Calculated properties

r²SCAN+rVV10 predicts that a single Pt atom adsorbed on the Ir(111) surface at a biaxial tensile strain of 1.5% has a distance to the nearest Ir atom (at the easiest hop's saddle) of 2.48 Å, a height above the clean surface's outermost atom (at the easiest hop's saddle) of 2.01 Å, a Bader charge (at the easiest hop's saddle) of -0.16 e and a magnitude of its Hirshfeld spin moment (at the easiest hop's saddle) of 0.00 μB. transition-state theory on rev-vdW-DF2//r²SCAN+rVV10 gives the etch step (*O)2SiF2 + HF(g) + H2O(g) → (*O)SiF3 + *OH + H2O(g) (HF breaking the Si-O back bond, with H2O as the proton's relay) on (0001) face of alpha-quartz SiO2 bearing 9.7 fluorine atoms per square nanometer (1.44 nm² slab model) (remark: r2SCAN+rVV10 missed its lab check on barriers; a barrierless path may exist; the products lie above the transition state; the saddle may be that of another motion) a log10 of the rate constant of crossing the barrier in s⁻¹ (from the adsorbed state, 25 °C) of -2.1, a log10 of the rate constant of crossing the barrier in s⁻¹ (from the adsorbed state, 250 °C) of 3.2 and a log10 of the rate constant of crossing the barrier in s⁻¹ (from the adsorbed state, 600 °C) of 5.9. DD-PBE0 on HSE06 geometries gives Pt on Ga's site in zinc-blende GaAs (F-43m) (charge +1, spin 1, about Cs symmetry, nucleus: Ga with 4 As at 2.44 to 2.47 Å, 4.04 Å from the atom with the most spin, mean of 3 alike) (remark: the ground state is unsure; sensitive to the k-mesh; rough, as it's sensitive to the k-mesh; the isotropic part lacks core polarization) an isotropic ⁶⁹Ga hyperfine coupling a of 40.7 MHz and an axial ⁶⁹Ga hyperfine coupling b (A∥ = a + 2b) of 3.41 MHz. PBEsol on HSE06 geometries gives Fe on Si's site in 3C-SiC (F-43m) (3C polytype, charge +1, spin 1/2, about D2d symmetry, nucleus: Fe with 4 C at 1.89 to 1.90 Å, part of the defect and with the most spin) (remark: the ground state is unsure; may be spin-contaminated; not a gapped ground state in this method) a net spin on the atom (in its Voronoi cell) of 0.930 electrons. DD-r²SCAN gives a Sc atom occupying a Hf lattice site next to an O vacancy defect (ScHf–VO) in ordered Hf0.5Zr0.5O2 (Pc, no. 7) (at an O site coordinated by 2 Hf and 2 Zr (mean distance 2.19 Å), magnetic moment 1 μB in charge state 0 and 0 μB in charge state -1, metastable configuration in charge state 0) (remark: such values missed their lab check) a relaxation energy (charge 0, from the geometry of charge -1) of 0.96 eV, a Huang Rhys factor (charge 0, from the geometry of charge -1) of 25, an effective phonon energy (charge 0, along the 0/-1 configuration coordinate) of 31 meV, a relaxation energy (charge -1, from the geometry of charge 0) of 0.92 eV, a Huang Rhys factor (charge -1, from the geometry of charge 0) of 24 and an effective phonon energy (charge -1, along the 0/-1 configuration coordinate) of 31 meV. HSE06 on r²SCAN geometries predicts that an O atom (bonded to 1 In, 1 Ga and 2 Zn; 3.99 Å from the defect) at an O vacancy with one H 2.2 Å away (charge -1; as H on metal; the missing O was bonded to 1 In, 1 Ga and 2 Zn; the metals nearest to the vacant site are Ga at 1.7 Å, Zn at 1.8 Å, Zn at 2.3 Å, In at 2.4 Å and Zn at 2.9 Å) in melt-quenched amorphous InGaZnO4 (quench rate 3 K/ps) (remark: such values missed their lab check; a learned potential made the glass; metals trap two of the electrons, and in HSE06 such forms are almost never as stable as charge +1) has a quadrupole coupling C_Q of ¹⁷O of 1.93 MHz. r²SCAN molecular dynamics gives one impact of a neutral 25 eV Ar atom on ML WSe2 (incidence angle 0°, b = 1.12 Å from the topmost Se and b = 1.16 Å from W 1.7 Å below the top, T_slab = 0 K, depth below the uppermost host atom, negative above) (remark: one trajectory, not a mean) a gain in potential energy (at 59.8 fs) of 12.21 eV, a gain in potential energy (at 75 fs) of 9.94 eV, a gain in potential energy (at 88.1 fs) of 10.43 eV, a gain in potential energy (at 112.3 fs) of 12.43 eV, a gain in potential energy (at 124.1 fs) of 12.90 eV and a gain in potential energy (at 165.2 fs) of 11.60 eV. binary-encounter-Bethe (BEB) theory on G0W0 levels//ωB97X-D3(BJ) gives gaseous TaCl4(NMe2) (name: tetrachloro(dimethylamido)tantalum) (remark: not checked against measurements) a peak total electron-impact ionization cross section of 26.5 Å² and an electron energy at the peak of the ionization cross section of 70 eV. HSE06 on r²SCAN geometries gives a Ga atom (bonded to 5 O; 3.99 Å from the defect) at interstitial H (charge -1; as H on metal; nearest metals Ga at 1.7 Å, Zn at 1.7 Å, Ga at 3.0 Å, Ga at 3.1 Å and Ga at 3.2 Å) in amorphous gallium zinc oxide with an atomic Ga:Zn ratio of 5:1 (remark: such values missed their lab check; a learned potential made the glass; usually not the lowest form at this charge; includes a lasting rearrangement of the glass) a quadrupole coupling C_Q of ⁷¹Ga of 15.3 MHz. harmonic transition-state theory on r²SCAN+rVV10//rev-vdW-DF2 predicts that the reaction Ru(CH2CHCH2)2(cod)* → Ru(CH2CHCH2)(CH2CHCH)(cod)* + H* on Ru(0001) precovered with 7.5 NH per nm² (1.59 nm² cell, cod: 1,5-cyclooctadiene) (remark: the same calculation in rev-vdW-DF2 missed its lab check on clean surfaces' barriers; the layer has a lower arrangement that the search missed; any barrier to entering the layer is left out; may be too fast, as any rise to the separated fragments isn't counted) has a log10 of the reaction probability per collision from the gas (300 °C, if the layer doesn't block it) of 0.0. HSE06 on r²SCAN+rVV10 geometries predicts that polar orthorhombic (Pca21) HfO2 with Y on 12.5% of the cation sites and compensating vacancies on 3.12% of the O sites ((001) film at 0% biaxial strain, one quasi-random Hf28Y4O62 cell, uniform polarization reversal with oxygen crossing the cation planes, through Pbcm) (remark: not checked against measurements) has a switching barrier of 204.4 meV per formula unit. DFT-HSE06 gives Pt on Si's site near the interface of pseudomorphic Si0.75Ge0.25 on Si(001) (1.9 Å on the Si side of interface 1, site bonded to 4 Si atoms) (remark: one site in one model) an effective correlation energy U (charge +1) of 0.21 eV, an effective correlation energy U (charge 0) of 0.60 eV and an effective correlation energy U (charge -1) of 0.35 eV. DFT-HSE06 predicts that Si on Al's site next to Ti on Al's site in wurtzite AlN (P63mc) (charge 0, spin 1, about C1 symmetry, nucleus: Ti with 4 N at 2.06 to 2.18 Å, part of the defect and with the most spin) (remark: transition-metal guests' couplings missed their lab check; the orbital term is left out, and may be large) has an axial ⁴⁷Ti hyperfine coupling b (A∥ = a + 2b) of -3.46 MHz. rev-vdW-DF2 gives an ordered monolayer of the sulfonic acid C18H38O3S (R-SO3H → RSO3* + H*, R = octadecyl, H* on a surface anion) on bare GaN(10-10) surface (packing density 4.06 molecules/nm², 2 per supercell) a number of gauche bonds in the tails of 0 per cell, a mean number of bonds to the surface of 1.5 per molecule and a mean bond length from the molecule's O to the surface's Ga of 1.97 Å. transition-state theory on ωB97M-V//r²SCAN+rVV10 predicts that the etch step CH3Cl(g) → CH3 (on 1 O) + Cl (on 2 Zr) (CH3Cl breaking its C-Cl bond) on uncovered monoclinic ZrO2 (001) (A = 1.07 nm² per surface cell) (remark: not checked against measurements; the surface is metastable, as it has a lower form) has a log10 of the rate of crossing the barrier in s⁻¹ (from the gas at 1 Torr, per free site, 250 °C) of -8.9, a log10 of the rate of crossing the barrier in s⁻¹ (from the gas at 1 Torr, per free site, 600 °C) of -4.3, a log10 of the rate constant of crossing the barrier in s⁻¹ (from the adsorbed state, 25 °C) of -20.1, a log10 of the rate constant of crossing the barrier in s⁻¹ (from the adsorbed state, 250 °C) of -6.0 and a log10 of the rate constant of crossing the barrier in s⁻¹ (from the adsorbed state, 600 °C) of 1.5. PBEsol on r²SCAN geometries gives an Ag atom dissolved interstitially in amorphous Al3O3N (charge state +1, averaged over cells) (remark: not checked against measurements; a learned potential made the glass; a lower path may be missing) a barrier to migrate 10 Å from its lowest site of 2.39 eV. DFT (LDA) predicts that polar o-ZrO2 with 6.25% of the cations replaced by Ho and 1.56% of the O sites left vacant as compensation (fully relaxed, single Zr30Ho2O63 SQS) has a mean static permittivity (at fixed strain) of 25.0, a static permittivity along the long axis a (at fixed strain) of 21.0, a static permittivity along b (at fixed strain) of 26.3 and a static permittivity along the polar axis c (at fixed strain) of 27.6. r²SCAN ΔSCF on r²SCAN+rVV10 geometries gives a surface Si atom (bonded to 4 N; 0.3 Å below the adsorbate-free surface's top heavy atom) beside reacted MoF6 (split into F3Mo (on N) and 3 × F (on Si)) on bare (0001)-oriented β-Si3N4 surface (at a coverage of 0.67/nm²) (remark: its lab check passed, but had no case like this; the surface is metastable, as it has a lower form; other products may be lower) a core-level Si 2p3/2 binding energy (from the vacuum level of the adsorbate-free surface, calibrated to one measured line) of 107.42 eV, a core-level Si 2p3/2 binding-energy shift (relative to the substrate's own line) of 0.61 eV, an initial-state part of the Si 2p3/2 shift (relative to the substrate's own line) of 0.62 eV and a final-state (screening) part of the Si 2p3/2 shift (relative to the substrate's own line) of -0.01 eV. DFT-HSE06 predicts that Zn on Si's site next to interstitial Co in diamond cubic Si (Fd-3m) (charge -1, spin 1, about C3v symmetry, nucleus: Si with 4 Si at 2.36 to 2.39 Å and 1 Co at 2.78 Å, 2.78 Å from the atom with the most spin, mean of 3 alike) has a net spin on the atom (in its Voronoi cell) of -0.006 electrons, a net s spin on the atom (in its PAW sphere) of 0.002 electrons, a net p spin on the atom (in its PAW sphere) of -0.005 electrons and a net d spin on the atom (in its PAW sphere) of 0.002 electrons. LAK on r²SCAN geometries predicts that an In atom (with a share of the trapped electrons; neighbours O at 2.12, 2.37, 2.39, 2.40 and 2.50 Å; nearest metal Zn at 2.70 Å; 2.66 Å from the defect) at interstitial H (charge -1; as a hydroxyl; nearest metals Zn at 2.5 Å, Zn at 2.5 Å, In at 2.7 Å, Ga at 2.7 Å and Zn at 3.2 Å) in amorphous multicomponent oxide with In, Ga and Zn cations in a mole ratio of 2:1:3 (remark: such values missed their lab check, which had only other elements; a learned potential made the glass; it may ionize in a larger cell; metals trap two of the electrons, and in HSE06 such forms are almost never as stable as charge +1) has a quadrupole coupling C_Q of ¹¹⁵In of -229 MHz and a field-gradient asymmetry η of 0.38. PBEsol (partly with r²SCAN force constants) + T-matrix and Boltzmann transport gives interstitial W (W_{i}) in BN (F-43m, no. 216) (charge q = 0, n_def = 1×10²⁰ cm⁻³) (remark: the same calculation in r2SCAN missed its lab check; from a small supercell, whose images affect the defect strongly) a lattice thermal conductivity at 200 K of 193 W/(m K), a lattice thermal conductivity at 400 K of 147 W/(m K) and a lattice thermal conductivity at 600 K of 143 W/(m K). r²SCAN+rVV10 predicts that monoclinic (P21/c) HfO2 with Sr on 6.25% of the cation sites and compensating vacancies on 3.12% of the O sites (clamped to the polar phase's (001) plane at +2% biaxial strain, in its own lowest orientation, one quasi-random Hf30Sr2O62 cell) (remark: not checked against measurements) has an energy relative to the polar Pca21 film of -34.2 meV per formula unit. r²SCAN+rVV10 with HSE06 band edges gives a Bi atom occupying a Cd lattice site (BiCd) in wurtzite CdSe (P63mc, no. 186) (dopant-favourable growth limit, (Δμ_Bi, Δμ_Cd) = (0, -0.72) eV with respect to the elements) (remark: not checked against measurements) a formation energy with Fermi level at valence band top (charge +1) of -0.34 eV and a formation energy with Fermi level in mid gap of 0.45 eV. DD-RSH-CAM predicts that interstitial Pd (Pd_{i}) in ceria (CeO2) (Fm-3m, no. 225) (remark: a lower state may be missing; this method missed its lab check on levels) has an emission width at 300 K (hole capture at charge +1) of 0.74 eV.